{"compound": "aluminium tantalate (AlTaO4)", "space_group": "P-4m2", "system": "on the lattice of ScTaO4", "method": "GGA-PBE", "avg. NN distance rNN [Å]": 1.955, "mean Al-site bond distance (CN = 4) [Å]": 1.963}
{"compound": "titanium tantalum niobium carbide (TiTa2Nb5C4)", "space_group": "P3m1", "method": "GGA-PBEsol", "average DOS within approximately ±0.4 eV of the Fermi level [states/eV per atom]": 0.523}
{"compound": "SnGeSeTe", "space_group": "Pmc2_1", "system": "+2% biaxial strain in the (100) plane, other dimensions held", "method": "rev-vdW-DF2", "remark": "doubtful: the gap is so narrow that the bands may be inverted", "me* [mₑ]": 0.23}
{"compound": "Hf2Fe2In intermetallic", "space_group": "P4/mbm", "method": "GGA-PBE", "mean atomic volume [A^3/atom]": 17.4}
{"compound": "rubidium trisulfide (Rb2S3)", "space_group": "Cmc2_1", "method": "HSE", "calculated band-gap energy [eV]": 2.36}
{"compound": "WMoSSe3", "space_group": "P3m1", "system": "+4.5% shear strain between [1-100] and [11-20]", "method": "GGA-PBE", "calculated Eg (direct) [eV]": 1.417}
{"compound": "hafnium zirconium oxide (Hf3ZrO8)", "space_group": "Amm2", "system": "+1.5% biaxial strain in the (001) plane, other dimensions held", "method": "GGA-PBE", "strain energy [meV per atom]": 8.430, "half-trace of the in-plane stress tensor (compression negative) [GPa]": 8.185}
{"compound": "GeSc2SeTe3", "space_group": "Imm2", "system": "-0.75% uniaxial strain along [001]", "method": "GGA-PBEsol", "strain energy [meV per atom]": 0.533, "axial stress under uniaxial loading (tensile positive) [GPa]": -0.801}
{"compound": "bcc titanium", "method": "GGA-PBEsol", "remark": "doubtful: the cell is unstable against strain in DFT", "single-crystal elastic constant C11 [GPa]": 99.11, "single-crystal elastic constant C12 [GPa]": 118.8, "single-crystal elastic constant C44 [GPa]": 39.89}
{"compound": "W2SSe3", "space_group": "P-3m1", "system": "P-3m1 order with 5% unlike pairs", "method": "LDA", "remark": "doubtful: it includes the strain energy of another functional's geometry", "total energy minus that of the P-3m1 configuration in which 20% of pairs are unlike [meV per atom]": 0.172}
{"compound": "PZT 50/50 (Pb2ZrTiO6)", "space_group": "Amm2", "method": "AM05", "remark": "doubtful", "me* [mₑ]": 0.98}
{"compound": "Ti2VCu3", "space_group": "P3m1", "method": "LDA", "mean atomic volume [A^3/atom]": 12.7}
{"compound": "CuInSSe", "space_group": "I212121", "system": "-1.5% biaxial strain in the (001) plane", "method": "LDA", "mean atomic volume [A^3/atom]": 21.5}
{"compound": "indium scandium nitride (InScN2)", "space_group": "Pna2_1", "method": "PET-OMAD-S (machine-learned potential)", "ΘD (elastic) [K]": 387.6}
{"compound": "platinum rhenium sulfide (PtReS4)", "space_group": "P2/m", "method": "vdW-DF-cx", "mean atomic volume [A^3/atom]": 17.5}
{"compound": "lanthanum gallium scandium oxide (LaGaSc2O6)", "space_group": "R3", "system": "-3.6% biaxial strain in the (10-10) plane", "method": "GGA-PBE", "remark": "doubtful", "strain energy [meV per atom]": 24.86}